* IrAu$_{4}$Zn$_{5}$ intermetallic (space group P4/mmm): r2SCAN meta-GGA calculated E$_{g}$ 0.0 eV
* Mg5Al2 (space group Ibam): r2SCAN meta-GGA hyperbolic bandwidth 0.00 eV, average imaginary part of the interband relative permittivity (800–2500 nm) 54
* CrPd$_{12}$Sn$_{3}$ intermetallic (space group P4/mmm): r2SCAN meta-GGA atomic volume 16 A^3/atom
* Y4NbN5 (space group I4): r2SCAN meta-GGA color coordinate L* 42, CIELAB a* 8, CIE b* -15, C* 17